First-principles data

At the rev-vdW-DF2 level, the reaction Ti(N(CH3)2)4* → Ti(N(CH3)2)3* + N(CH3)2* on Si-terminated C54-TiSi2(111) precovered with 3.9 N(CH3)2 per nm² (1.82 nm² cell) (remark: the search may have missed a lower arrangement of the layer) shows a titanium-nitrogen distance in the activated complex (bond being broken) of 3.28 Å, a ν‡ (magnitude of the imaginary frequency, fixed slab) of 90 cm^-1, a Q_ads^TS (Bader, net) of -0.45 e and a ΔE_ZPE‡ for the forward reaction of 0.03 eV.